DFT results

Calculations on K2BeS2 [No. 72] with r2SCAN+rVV10 yield a compression modulus of 34 GPa.